When Er replacing Al (ErAl) in rhombohedral lanthanum aluminium oxide in R3̄c, rhombohedral is calculated with DD-RSH-CAM (remark: this charge state isn't settled), the r_min(Er–O), charge state q = +2 is 2.02 Å and the Er displacement from the ideal lattice site, charge state +2 is 0.15 Å.